{"compound": "TiSi2 (titanium disilicide)", "space_group": "Cmcm", "system": "C49 (a < c < b), tension along [010] with the remaining stresses relaxed", "method": "GGA-PBEsol", "remark": "the same calculation in r2SCAN missed its lab check", "ideal tensile strength (first maximum of the true stress) [GPa]": 23.5}
{"compound": "GaN (gallium mononitride)", "space_group": "P63mc", "system": "ordered Ge-for-Ga substitution (1 per 8 Ga sites), WZ structure, P3m1 Ga7GeN8 cell, charge state q = 0, tension ∥ [0001], other σ_ij = 0", "method": "HSE06 on r2SCAN geometries", "remark": "not checked against measurements; earlier instabilities weren't tested", "ideal tensile strength estimated at the r2SCAN peak strain [GPa]": 27.4}
{"compound": "RuO2 (ruthenia)", "space_group": "P42/mnm", "system": "rutile type, tensile loading in the [100] direction, transverse and shear stresses relaxed", "method": "GGA-PBEsol", "remark": "the same calculation in r2SCAN missed its lab check; in r2SCAN an instability sets in before the peak", "ideal tensile strength (first maximum of the true stress) [GPa]": 46.6}
{"compound": "InP", "space_group": "F-43m", "system": "ordered alloy with Te on 1 of 8 P sites, neutral In8P7Te cell of symmetry F-43m, in tension along [111], other stresses relaxed", "method": "HSE06 on r2SCAN geometries", "remark": "not checked against measurements; earlier instabilities weren't tested", "ideal tensile strength estimated at the r2SCAN peak strain [GPa]": 9.78}
{"compound": "SiC (carborundum)", "space_group": "P63mc", "system": "WZ, [10-10] tension, other σ_ij = 0", "method": "HSE06 on r2SCAN geometries", "remark": "the same calculation in r2SCAN missed its lab check", "ideal tensile strength estimated at the r2SCAN peak strain [GPa]": 58.2}
{"compound": "NaCl (common salt)", "space_group": "Fm-3m", "system": "tensile axis ∥ [111], all other σ_ij = 0", "method": "GGA-PBEsol", "remark": "the same calculation in r2SCAN missed its lab check; in r2SCAN an instability sets in before the peak", "ideal tensile strength (first maximum of the true stress) [GPa]": 12.3}
{"compound": "W", "space_group": "Im-3m", "system": "ordered alloy with Cd on 1 of 16 W sites, neutral W15Cd cell of symmetry Pm-3m, in tension along [100], other stresses relaxed", "method": "RPBE", "remark": "not checked against measurements; earlier instabilities weren't tested", "ideal tensile strength (first maximum of the true stress) [GPa]": 20.0, "critical engineering strain ε_c at peak tensile stress [%]": 16.4, "change in ideal tensile strength relative to the pure host [%]": -26.9}
{"compound": "BeTe (beryllium telluride)", "space_group": "F-43m", "system": "tensile axis ∥ [110], all other σ_ij = 0", "method": "RPBE", "remark": "the same calculation in r2SCAN missed its lab check", "ideal tensile strength (first maximum of the true stress) [GPa]": 10.7}